DFT results

Formula & Case & Theory & Remark & Molybdenum 3d5/2 electron binding energy below the Fermi level after calibration against a single experimental peak [eV] & ΔEB(Mo 3d5/2) relative to the substrate line [eV] & Mo 3d5/2 BE shift from the substrate line (initial-state part only) [eV] & Mo 3d5/2 core-level shift from the substrate line (final-state part only) [eV] \\
\hline
bare Mo(110) & surface Mo atom (bonded to H and 10 Mo, and to Si of the adsorbate; level with the adsorbate-free surface's top heavy atom; one of 2 alike) beside the adsorbed product of the step SiH3(NiPr2) → SiH3* + NiPr2*, coverage 0.89 per nm² & r2SCAN ΔSCF on r2SCAN+rVV10 geometries & its lab check passed, but had no case like this; the product may have lower forms & 227.64 & -0.26 & -0.21 & -0.05 \\